First-principles data

compound  system  theory  remark  mean length of the stretching bonds [Å]
β-Si3N4(0001) with 6.0 NH2 and 6.0 NH per nm²  band of the antisymmetric Si-N stretch of NH bonded to two Si (mixed with the rock of NH2 bonded to Si; one mode per cell) at the reacting site after the step N-H* + Hf(NEtMe)4 → N-Hf(NEtMe)3* + HNEtMe, 1.5 nm² cell  rev-vdW-DF2  the product may have lower forms  1.716
hydroxylated MgO(111), with 13.1 bridging OH per nm²  band of the O-H stretch of OH bonded to three Mg (6 modes per cell) at the reacting site before the step O-H* + MoO2Cl2 → O-MoO2Cl* + HCl, cell covering 0.9 square nanometres  DFT (PBEsol)  -  0.963
hydroxylated α-Al2O3(0001) with a bridging OH density of 15.3 nm⁻²  band of the O-H stretch of OH bonded to two Al (the higher in wavenumber of 2 such; 3 modes per cell) at the reacting site before the step O-H* + SiMe3Cl → O-SiMe3* + HCl, cell covering 1.4 square nanometres  rev-vdW-DF2  -  0.968
otherwise H-terminated Si(001)-2×1  band of the Ge-Si stretch of SiH3 bonded to Ge (mixed with the motion of the slab's own bonds; one mode per cell) at the reacting site after the step SiH3Cl(g) → SiH3* + Cl* (at the two atoms of one dimer (bare Ge and bare Ge)), cell covering 2.4 square nanometres  DFT (PBEsol)  the product may have lower forms  2.381